Computed values

Within PBEsol on r²SCAN+rVV10 geometries, a shorted capacitor of polar (Pca21) ZrO2 (001) between Zr-ended ZrN(111) electrodes (8 cation planes thick, rock-salt ZrN strained to fit the film, abrupt single-domain model, polarization counted from cubic fluorite) (remark: not checked against measurements; the electrode is strained by up to 6.2%; a band edge is near the Fermi level in r2SCAN+rVV10, so carriers may spill into the film) is found to have an Ez in the film (+z along the out-of-plane polarization) of -2.8 MV/cm.
Within LDA on r²SCAN+rVV10 geometries, a short-circuited W(110)/ZrO2(001)/W(110) capacitor with a polar Pca2_1 film (8 cation planes thick, bcc W strained to fit the film, abrupt single-domain model, polarization counted from cubic fluorite, with 1/2 F added for each outermost cation at its top interface, polarized toward the top interface) (remark: not checked against measurements) is found to have an Ez in the film (+z along the out-of-plane polarization) of 0.9 MV/cm.